amorphous In-Ga-Zn oxide (In:Ga:Zn = 2:1:3), Zn atom (bonded to 3 O; to 4 O without the defect; 1.44 Å from the defect) at an O vacancy (charge 0; the missing O was bonded to 2 In and 2 Zn; nearest metals Zn at 1.4 Å, In at 1.8 Å, Zn at 1.9 Å, In at 2.5 Å and In at 3.5 Å)
functional: LAK on r²SCAN geometries
remark: such values missed their lab check; a learned potential made the glass
⁶⁷Zn quadrupolar coupling constant C_Q: -15.7 MHz

ferroelectric orthorhombic HfO2, substitutional C impurity at the O site neighboring a substitutional Zr impurity at the Hf site (CO–ZrHf), charge +1, spin 1/2, on the O site with 4 Hf at a mean 2.18 Å, about C1 symmetry, nucleus: O with 3 Hf at 2.04 to 2.15 Å, 2.72 Å from the atom with the most spin
functional: DFT-HSE06
remark: the electron may be partly the host's own
isotropic hyperfine parameter a for ¹⁷O: -10.3 MHz
A_dip(¹⁷O) (A∥ = A_iso + 2A_dip): -5.43 MHz
electric quadrupole interaction constant eQV_zz/h of O-17: 1.67 MHz
EFG asymmetry parameter η: 0.27
∫(ρ↑ − ρ↓) dV over the atom's Voronoi cell: 0.036 electrons
N_s↑ − N_s↓ in the atom's PAW sphere: 0.001 electrons

surface reaction SiCl* + H* → HCl* + Si* on the Co/Si-terminated CoSi2(110) surface
functional: rev-vdW-DF2
remark: this method missed its lab check
activation barrier with respect to the separately adsorbed reactants: 1.88 eV

amorphous In-Ga-Zn-O (In:Ga:Zn = 3:2:1), O atom (neighbours Ga at 1.89 Å (which has 4 O), In at 2.25 Å (5 O), In at 2.35 Å (6 O), In at 2.36 Å (5 O); 2.48 Å from the defect) at an O vacancy holding one H (charge +1; as H on metal; the missing O was bonded to 4 In; nearest metals In at 2.0 Å, In at 2.2 Å, In at 2.2 Å, In at 2.3 Å and Ga at 3.3 Å)
functional: HSE06 ΔSCF on r²SCAN geometries
remark: not checked against measurements; a learned potential made the glass; without the cell's charged background, about 0.2 eV higher per unit of positive charge
XPS chemical shift ΔE_b of the O 1s level relative to its mean in the defect-free film: -0.11 eV

Ta (space group Im-3m), vacancy-mediated migration of Cd, Ta-site substitutional–vacancy pair, vacancy also on the Ta site
functional: optB86b-vdW on r²SCAN geometries
remark: not checked against measurements
barrier to long-range 3D migration: 0.90 eV
maximum saddle-point energy of the dopant-moving jumps, with the lowest dopant–vacancy pair as zero: 0.67 eV
solute–vacancy binding energy (positive = attractive): 0.29 eV

tetragonal (P42/nmc) HfO2 with N on 3.12% of the anion sites and compensating vacancies on 1.56% of the O sites, clamped to the polar phase's (001) plane at -2% biaxial strain, in its own lowest orientation, Hf32O61N2 cell
functional: DFT-r2SCAN
remark: the same calculation in r2SCAN+rVV10 missed its lab check; the tetragonal cell is distorted, and is tetragonal only on average
energy relative to the polar o-phase (Pca2_1) film: 49.4 meV per formula unit

MgO (space group Fm-3m), N on O's site, net spin 2 μB at charge +1 and 1 μB at charge 0
functional: HISS
remark: such values missed their lab check
luminescence band width at 0 K for capture of an electron by the defect with charge +1: 0.72 eV

Ga-substituted ZnO in the zinc blende structure, 8.33% of cation sites, charge-balanced by empty cation sites (4.17% of cation sites), zero external stress, random alloy modelled by one Zn42Ga4O48 SQS
functional: r²SCAN+rVV10
remark: the same calculation in HSE06 missed its lab check
computed VBM–CBM gap (counting any defect levels): 0.96 eV

A-La2O3, substitutional Y impurity at the La site neighboring the O self-interstitial (Y_{La}–O_{i}), charge +2, at a 4-fold site of O, C1 symmetry, local vibrational mode: the highest of 2
functional: DFT-r2SCAN
remark: the structure may be metastable in r2SCAN
E_kin(atom)/E_kin(mode) for O at 1.47 Å from the defect O (larger ratio of 2 such atoms): 0.31
kinetic energy distribution (KED) fraction for one of the two O atoms in the defect: 0.31
mode KE fraction on an O neighbour at 1.47 Å from the defect O (lower value of 2 such neighbours): 0.19
mode kinetic energy fraction on the second of the defect's two O atoms: 0.19
angle between the c axis and the displacement of one of the two O atoms in the defect: 56 deg

adsorbed Si3H8 reacting with adsorbed F to give adsorbed SiH3SiH2SiH2 plus adsorbed HF on the Si-terminated (10-12) surface of TaSi2 precovered with 15.7 F per nm², surface cell area 1.53 nm²
functional: RPBE//rev-vdW-DF2
remark: not checked against measurements; the surface itself rearranges; the layer rearranges into a lower form than its reference; an adsorbed state may be short-lived; it may split as it lands; the layer rearranges into a higher form than its reference, and a lower one may exist; the layer has a lower arrangement that the search missed; the search may have missed a lower arrangement of the layer; may include a further rebuilding of the surface
ΔE_r (each adsorbed species calculated separately): 1.37 eV

near-interface V_C at SiO2/4H-SiC(1-100), in 4H-SiC, d = 3.8 Å from interface 2, site CN = 4 (Si)
functional: TASK
remark: one site in one model; shallow levels aren't counted
lowest-formation-energy charge state with the Fermi level at the valence band edge of 4H-SiC: 2 e
defect charge state with the Fermi level at the conduction band edge of 4H-SiC: -2 e

LiNbO3-type LiTaO3, substitutional Ag impurity at the Ta site (AgTa)
functional: DD-RSH-CAM
ZPL energy for electron capture by the -2 charge state: 3.52 eV
lattice relaxation energy for electron capture by the -2 charge state: 1.19 eV
average phonon energy for electron capture in charge state -2: 85 meV
lower limit on the Huang–Rhys factor for electron capture by a center of charge -2: 14.0
classical barrier for electron capture by multiphonon emission at a center of charge -2: 1.14 eV
peak emission energy E_em for electron capture at charge -2 (if radiative): 2.33 eV

CH2 on Mo(110) with 1.8 preadsorbed CH2CHCHCH2 per nm², surface cell area 1.12 nm²
functional: rev-vdW-DF2
remark: the layer has a lower arrangement that the search missed
net charge of the adsorbed species by Bader analysis: -0.83 e
ΔΦ_ads: -0.13 eV
top harmonic vibrational frequency of the adsorbed species: 2937 cm^-1

single Co adatom on monolayer MoSe2
functional: transition-state theory on HSE06//r²SCAN+rVV10 with r²SCAN+rVV10's prefactor
remark: the same calculation in r2SCAN+rVV10 missed its lab check on barriers; assumes that the spin changes freely along the path
surface-diffusion hop rate per path, lowest-barrier direction, 25 °C: 3.2e+11 s⁻¹
surface-diffusion hop rate per path, lowest-barrier direction, 100 °C: 8.2e+11 s⁻¹

reaction Rh(acac)(CO)2(g) + 1/2 CH3OH(g) → Rh(s) + Hacac(g) + 1/2 HCHO(g) + 2 CO(g), Hacac: acetylacetone (enol), acac: acetylacetonate
functional: ωB97M-V with measured sublimation enthalpies
remark: this method missed its lab check
heat of reaction at 298 K (ΔH): 0.47 eV

β-Si3N4, substitutional Mg impurity at the Si site neighboring a substitutional Ti impurity at the Si site (MgSi–TiSi), minimum-energy configuration at every charge state
functional: DFT-HSE06
remark: the supercell may bias an open shell's anisotropy; not checked against measurements
lowest principal value of the elastic dipole tensor for q = -1, E_F = E_VBM (positive = expansive): 22.7 eV
intermediate principal double-force moment of the defect (elastic dipole, positive = expansive), charge -1, Fermi level at the top of the valence band: 26.0 eV
P_max(q = -1, E_F = E_VBM), largest eigenvalue of the elastic dipole tensor (positive = expansion): 32.2 eV

NiCp(NO) adsorbed on Al/Ni-terminated NiAl(110) precovered with 22.4 Ni per nm², surface cell area 0.94 nm²
functional: rev-vdW-DF2
remark: this method missed its lab check on clean surfaces; the surface itself rearranges; the layer rearranges into a higher form than its reference, and a lower one may exist; an adsorbed state may be short-lived; it binds differently on the clean surface
change in adsorption energy relative to the clean surface (positive = weaker binding): -1.41 eV

indium gallium oxide (amorphous, 1 In per 5 Ga), O atom (neighbours Ga at 1.86 Å (which has 4 O), Ga at 1.91 Å (4 O), Ga at 2.03 Å (4 O); 1.69 Å from the defect) at an O vacancy (charge +2; the missing O was bonded to 3 Ga; nearest metals Ga at 2.2 Å, Ga at 2.3 Å, Ga at 2.3 Å, Ga at 3.4 Å and In at 3.4 Å)
functional: LAK with a full core hole on r²SCAN geometries
remark: such values missed their lab check; a learned potential made the glass
O K-edge NEXAFS onset shift referenced to the same atom without the defect: 0.33 eV
O K-edge NEXAFS centroid shift referenced to the same atom without the defect: -0.37 eV

clean NiSi(010) slab (Miller indices referred to the Pnma cell with b shortest), surface Si atom (bonded to 4 Ni and Si, and to C of the adsorbate; 0.1 Å above the adsorbate-free surface's top heavy atom; one of 2 alike) beside intact adsorbed CpH, adsorbed at an areal density of 0.89/nm²
functional: r²SCAN ΔSCF on r²SCAN+rVV10 geometries
remark: its lab check passed, but had no case like this; the thin slab distorts; the surface is metastable, as it has a lower form
Si 2p3/2 binding energy (referenced to the Fermi level, calibrated to one measured line): 99.26 eV
XPS chemical shift of Si 2p3/2 from the substrate component: -0.31 eV
Si 2p3/2 initial-state shift vs. the substrate line: -0.40 eV
ΔBE_final(Si 2p3/2) vs. substrate peak: 0.09 eV

B4 ZnO, substitutional Se impurity at the O site (SeO), minimum-energy configuration at every charge state
functional: HSEsol
remark: not checked against measurements
transition level ε(0/+1) measured from the VBM: 0.28 eV
∂(ε(+1/0) − E_VBM)/∂P: -8 meV/GPa
pressure coefficient of the energy separation from the (+1/0) level up to the CBM: 23 meV/GPa

diamond cubic Si (space group Fd-3m), substitutional C neighboring Cr in an interstitial position (C_{Si}–Cr_{i}), spin state with total moment 5 μB for defect charge +1 and 4 μB for defect charge 0, metastable form of the defect at charge 0
functional: DFT-r2SCAN
remark: the pair isn't bound at some charges
generalised configuration coordinate offset ΔQ between the +1 and 0 charge states: 1.11 amu^½ Å
ΔR_max between charge states +1 and 0: 0.10 Å

α-cristobalite SiO2(101) with 4.9 single silanols per nm², band of the Hf-O stretch of O bonded to C and Hf (mixed with the rock of CH3 bonded to C; skeletal bend at CH bonded to two C and O; 2 modes per cell) at the reacting site after the step O-H* + Hf(OiPr)4 → O-Hf(OiPr)3* + iPrOH, 1.6 nm² cell
functional: DFT-PBEsol
remark: not checked against measurements; another conformer than in r2SCAN+rVV10; the product may have lower forms; rough, from few k-points
integrated IR absorption intensity per cell, summed over both in-plane polarisations: 200 km/mol

the reaction HCl* → Cl* + H* on Al/Ir-terminated IrAl(110) precovered with 7.8 Cl per nm², 1.02 nm² cell
functional: rev-vdW-DF2
remark: this method missed its lab check on clean surfaces' barriers; the barrier may be too high, as the path starts above the reactants' lowest state; the layer rearranges into a higher form than its reference, and a lower one may exist; the clean surface's value is doubtful
ΔE_TS relative to the clean surface (gas-phase reference for both): 0.85 eV

single indium atom in place of Ti in the top plane of the Si/Ti-terminated C54 TiSi2 (131) surface, unit cell with a < b < c
functional: RPBE on rescaled rev-vdW-DF2 geometries
remark: the same calculation in rev-vdW-DF2 missed its lab check on pure metals
substitutional impurity formation energy (μ_In set by gaseous InH3 minus 3/2 H2, μ_Ti by bulk solid Ti): -0.63 eV
E_seg (vs. equivalent site 4.6 Å deep, negative when this site is preferred): -2.66 eV

ordered Hf0.5Zr0.5O2 (space group Pc), substitutional W impurity at the Hf site (WHf), polar orthorhombic phase, Hf and Zr in alternate (001) planes, charge +1, spin 1/2, about C1 symmetry, nucleus: Zr with 7 O at 2.02 to 2.27 Å, 3.42 Å from the atom with the most spin
functional: DFT-HSE06
remark: not checked against measurements; the sign means little, as η is near 1
C_Q(⁹¹Zr): 24.8 MHz
EFG asymmetry parameter η: 0.98

regular Si-O bond near the interface of HfO2/nitrided SiO2 on Si(001), 1.4 Å into the amorphous SiO2 from interface 2, the first interface of SiO2 with HfO2, total charge 0, reaction: Si-O + H2O → Si-OH + H-O
functional: HISS + transition-state theory with a kT/h prefactor
remark: one path at one site in one model; the reactants have a lower arrangement; not checked against measurements
log10 of the forward rate constant (s⁻¹) from the ZPE-corrected barrier at 125 °C: -0.4
log10 of the forward rate constant (s⁻¹) from the ZPE-corrected barrier at 400 °C: 5.3

one Re atom on a free-standing trigonal-prismatic (1H) WS2 monolayer with two adjacent S top-bottom pairs missing
functional: RPBE on r²SCAN+rVV10 geometries
remark: the same calculation in r2SCAN+rVV10 missed its lab check
saddle-point energy for permeation relative to the free atom: -2.29 eV
ΔE_TS for passing through the sheet (ref. adatom on pristine sheet): -1.85 eV

wurtzite AlN, substitutional C impurity at the N site neighboring a substitutional Ga impurity at the Al site (CN–GaAl), minimum-energy configuration at every charge state
functional: DFT-HSE06
remark: not checked against measurements
ΔE_f (q = 0) at a hydrostatic volume change ΔV/V_0 = -1.5%: 113 meV
ΔE_f (q = 0) at a hydrostatic volume change ΔV/V_0 = +1.5%: -111 meV
strain-induced shift in formation energy under -2% in-plane biaxial strain on (001), charge state q = 0: 255 meV
strain-induced shift in formation energy under +2% in-plane biaxial strain on (001), charge state q = 0: -311 meV
change in defect formation energy at -1% strain under uniaxial stress along [100] for charge state 0, most favorable orientation: 46 meV
change in defect formation energy at +1% strain under uniaxial stress along [100] for charge state 0, most favorable orientation: -63 meV

Mo3Al (space group Pm-3n), substitutional Y impurity at the Al site (YAl), rich limits from the elemental reference phases or the onset of spontaneous vacancy formation, neglecting secondary compound phases
functional: DFT-r2SCAN
remark: not checked against measurements
Y impurity formation energy in the Mo-rich limit, referenced to bulk Y: 2.92 eV
Y impurity formation energy in the Al-rich limit, referenced to bulk Y: 3.94 eV

rupture of the B-O bond in the BSG cluster model B(OH)F-OSi(OH)3 by HF with HCl (aq), reactants plus 3 explicit H2O, preformed etchant complex conc. 1 M, associative mechanism
functional: LC-ωPBE-D3(BJ)/SMD//B3LYP-D4
remark: this method missed its lab check; in ωB97M-V/SMD it lies below a neighboring minimum, so is no barrier from that side
ΔG(separated reactants → TS2) at 25 °C (H transfer): -2.4 kJ/mol

Ir(111) (clean surface), N atom (bonded to 2 H and C, and to Ir of the surface) of intact adsorbed tBuNH2, adsorbed at an areal density of 0.98/nm²
functional: PBEsol ΔSCF on r²SCAN+rVV10 geometries
remark: not checked against measurements
core-level N 1s binding-energy shift (relative to N bonded to 2 H and C in gaseous tBuNH2, after adding the adsorbate-free surface's work function): 0.61 eV

vacant O site near the boundary between HfO2 and GaN(0001), amorphous HfO2 on GaN(000-1) (N face), interface no. 2, 1.9 Å from the interface into the HfO2, site with 2 Hf nearest neighbours
functional: HISS
remark: one site in one model; one charge is only metastable; the glass itself may hold the carrier; a nearby site is lower; a lower state of another sort isn't counted; includes a wider rearrangement of the stack; not converged with the cell's size; a lower structure may be missing; the same calculation in HSE06 missed its lab check
+2/+1 trap level above the GaN valence band edge: 4.40 eV